First-principles data

The (11-20) surface of ZnHgSeTe (R3m) (4.3 Å film) was studied in r²SCAN, where its mean NN distance equals 2.507 angstrom, its slab thickness between the outermost nuclei equals 3.069 angstrom and its shortest interatomic distance equals 2.375 angstrom. Within PBEsol, silicon incorporated on the aluminum sublattice (Si_Al) (next to 8 Al and 4 Cu) in Al3Cu (C2/m, no. 12) (1 in 27) is found to have a substitution energy E_sub of 0.34 eV. Within SevenNet-l3i5+D3(BJ) (machine-learned potential), nitrogen incorporated on the oxygen sublattice (N_O) (next to 1 Si and 2 Sn) in ordered Sn0.75Si0.25O2 (Cmmm, no. 65) (1 in 16) is found to have a substitution energy E_sub of 4.62 eV. A (11-20) slab of Cu2Ag (P-3m1, no. 164) (6.7 Å film) was studied in PET-OMAD-S (machine-learned potential), where its surface energy equals 1.46 J/m^2. A 2D sheet of As2O3 (Fdd2, no. 43) (3 layers) was studied in HSE06@PBE, where its computed band gap equals 4.84 eV. In the lab, bulk As2O3 (phase not stated) shows a band gap of 4.0 eV. Within r²SCAN+rVV10, a 2D sheet of BN (P-6m2, no. 187) (5 layers) (remark: doubtful: two programs disagree under rev-vdW-DF2) is found to have a CBM effective mass of 0.50 m₀. Within PBEsol, a (10-10) slab of AlCo (R-3m, no. 166) (5.4 Å film) is found to have a mean NN distance of 2.377 angstrom, a slab thickness between the outermost nuclei of 4.670 angstrom and a shortest interatomic distance of 2.327 angstrom. Indium incorporated on the mercury sublattice (In_Hg) in HgTe (P3221, no. 154) (1 in 12) was studied in PBE, where its a equals 4.685 angstrom, its cell parameter along the c axis equals 10.61 angstrom, its average distance from the dopant site to its 2 nearest neighbors equals 2.883 angstrom and its ΔV/V (per-atom volumes) equals -2.264 %.